DFT results

Task: estimate the PBEsol result for the (110) surface of CsK3 [P4/mmm] (11.3 Å film) (remark: doubtful).
Answer: average DOS within approximately ±0.2 eV of the Fermi level 0.835 states/eV per atom

Task: estimate the PBE+D3(BJ) result for an atomically thin sheet of NbWMo2S8 [No. 6] (1-layer).
Answer: average DOS within approximately ±0.2 eV of the Fermi level 0.322 states/eV per atom

Q: What does PBEsol give for TiTaRu4Al2 (11-20) [No. 166] (4.3 Å thick) (remark: doubtful)?
A: The average DOS within approximately ±0.2 eV of the Fermi level is 1.043 states/eV per atom.

Task: estimate the revPBE result for AuAg (010) [No. 59] (6.1 Å thick).
Answer: average DOS within approximately ±0.2 eV of the Fermi level 0.350 states/eV per atom

Task: estimate the r2SCAN result for RhAl3 (110) [No. 123] (8.1 Å thick).
Answer: average DOS within approximately ±0.2 eV of the Fermi level 0.518 states/eV per atom

Task: estimate the LDA result for TaNbN2 [P-6m2].
Answer: average DOS within approximately ±0.2 eV of the Fermi level 0.193 states/eV per atom and average electron speed at the Fermi level 4.625 10⁵ m/s

Task: estimate the PW91 result for FeMoSi2 [No. 4].
Answer: average DOS within approximately ±0.2 eV of the Fermi level 0.755 states/eV per atom, spin polarisation of the electronic states near the Fermi level -1.15 % and largest local magnetic moment (spin contribution) 0.707 μ_B

Q: What does optB88-vdW give for the (100) surface of LaIrGe3 [I4mm] (8.8 Å film) (remark: doubtful)?
A: The average DOS within approximately ±0.2 eV of the Fermi level is 0.456 states/eV per atom.